Q: What does PBEsol give for In2Al3P5 [C2]?
A: The unit-cell edge length a is 12.56 Å, the cell parameter along the b axis is 5.629 Å, the c lattice constant is 8.881 Å, the density ρ is 3.477 g/cm^3, the average nearest-neighbor distance ⟨d$_{NN}$⟩ is 2.401 Å and the cell angle beta (conventional cell) is 134.9 deg.